Simulation summary

r²SCAN run on Ba3BiAs (Pnma) finished: formation energy = -1.3 eV/atom
r²SCAN+D4 run on rhombohedral BiBr3 (R-3c, no. 167) finished: density = 5.51 g/cm³, energy above competing phases = 32 meV/atom [lab value: BiBr3 (P21/c): density 5.69 g/cm³]